Simulation summary

| crystal | space group | theory | calculated VBM–CBM gap [eV] |
|---|---|---|---|
| orthorhombic SrCu2O3 | Pmmn | MS1 | 0.00 |
| tetragonal Sc4CP2 | I4/mmm | OFR2 | 0.00 |